Calculated properties

diamond cubic Si [Fd-3m], C on Si's site next to In on Si's site, charge 0, spin 1/2, about Cs symmetry, nucleus: C with 3 Si at 1.94 to 1.95 Å and 1 In at 2.31 Å, part of the defect, 4.17 Å from the atom with the most spin by r²SCAN on HSE06 geometries (remark: the cell is far too small for this state) → net spin on the atom (in its Voronoi cell) 0.009 electrons
w-aluminum nitride, O–Y defect pair (O_N–Y_Al), charge 0, spin 1/2, about C1 symmetry, nucleus: Al with 4 N at 1.86 to 1.90 Å, 3.09 Å from the atom with the most spin by hybrid DFT (HSE06) (remark: this charge is never the stable one) → net spin on the atom (in its Voronoi cell) 0.014 electrons, net s spin on the atom (in its PAW sphere) 0.004 electrons, net p spin on the atom (in its PAW sphere) 0.004 electrons, net d spin on the atom (in its PAW sphere) 0.001 electrons
HfO2 [Pca21], Mg on Hf's site next to interstitial H, charge 0, spin 1/2, about C1 symmetry, nucleus: Hf with 7 O at 2.02 to 2.27 Å, 2.27 Å from the atom with the most spin by r²SCAN on HSE06 geometries (remark: this charge is never the stable one; the electron may be partly the host's own) → net spin on the atom (in its Voronoi cell) -0.011 electrons
A-type lanthanum oxide, Mn at the La position (Mn_La), charge 0, spin 2, about C1 symmetry, nucleus: La with 7 O at 2.36 to 2.75 Å, 4.03 Å from the atom with the most spin, mean of 2 alike by r²SCAN on HSE06 geometries → net spin on the atom (in its Voronoi cell) 0.004 electrons